First-principles data

formula, symmetry, method, result
RbSrAsS4, P2_1/m, r2SCAN+rVV10, calculated band gap 2.32 eV
Ca3Mg2In2, Immm, r²SCAN, product of resistivity and electron mean free path along the least favourable axis 70.2 ×10⁻¹⁶ Ω m²
SrLaCuTe2Se, Cmcm, r2SCAN+rVV10, electron m* (∥ a) 0.37 m_0; b-axis electron effective mass 0.82 m_0; effective electron mass in the c direction 0.96 m_0
Na3PuO4, Cmmm, r²SCAN, effective mass of electrons 15.00 m_0
AgBiO(AsO4), C2/c, r²SCAN, electric field gradient (EFG) Vzz at silver nuclei 10.8 ×10²¹ V/m²; η of the EFG at Ag 0.88; electric field gradient (EFG) Vzz at bismuth nuclei -42.5 ×10²¹ V/m²; η of the EFG at Bi 0.28; modulus of the bismuth nuclear quadrupole coupling e²Qq/h 433 MHz; highest nuclear quadrupole resonance frequency of bismuth 71.7 MHz
KMoO2(PO4), Fddd, r2SCAN shifted to the HSE06 gap, long-wavelength refractive index 1.80; high-frequency dielectric constant 3.22; refractive index n (λ = 589 nm) 1.83; static electronic birefringence 0.127; optical birefringence at 589 nm 0.138; νd 29
Nb2Zn3Ga3, Pmmm, r²SCAN, density of states at the Fermi level 0.30 per eV per atom
Sr2N, R-3m, r2SCAN+rVV10, interband ε2 at 3 eV 5.9; interband ε2 at 5 eV 2.5